Calculated properties

According to PBEsol + non-self-consistent spin-orbit coupling on rescaled r2SCAN geometries, a free-standing 1.67 nm thick (100) film of PtAl2 [Fm-3m] (11 atomic layers, both faces Al-terminated, 300 K, current along [001]) (remark: not checked against measurements) has a ballistic conductance per unit width at E − EF = -0.2 eV of 14.3 G₀/nm, a ballistic conductance per unit width at E − EF = -0.1 eV of 14.6 G₀/nm, a ballistic conductance per unit width at E − EF = +0.1 eV of 14.3 G₀/nm and a ballistic conductance per unit width at E − EF = +0.2 eV of 14.1 G₀/nm.
According to r2SCAN, GaP:Sn (F-43m, N_Sn = 3.9×10²⁰ cm⁻³, 1.56% of Ga sites) (periodic array of neutral dopants, at the undoped r2SCAN lattice, no spin-orbit coupling) (remark: not checked against measurements; the sampled k-points may miss some valleys) has an EF relative to the CB edge (undoped host, equal number of excess electrons, jellium countercharge) of 0.141 eV.
At the HISS level, N on O's site in rutile SnO2 [P42/mnm] (net spin 1 μB at charge +4 and 2 μB at charge +3, in a metastable form at charge +3) (remark: it has rearranged away from the named sites; the same atoms are lower as another defect; one charge is never the lowest (negative U); such values missed their lab check) shows a Franck–Condon shift dFC in charge state +4, from the geometry of charge state +3 of 1.20 eV, a S (q = +4, from the q = +3 geometry) of 40, a ħΩ (charge +4, +4/+3 configuration coordinate) of 25 meV, a ħΩ (charge +3, +4/+3 configuration coordinate) of 24 meV and a free-to-bound emission linewidth at 0 K (hole capture in charge state +3) of 0.52 eV.
At the PBE0-D3(BJ)//ωB97X-D3(BJ) level, the homogeneous gas-phase protolytic reaction between Mo(NH2)Cl4 and NH3 producing Mo(NH2)2Cl3 and HCl (remark: the same calculation in ωB97M-V missed its lab check on activation energies) shows a doublet TS enthalpy relative to isolated reactants (T = 298 K) of 20.8 kJ mol⁻¹.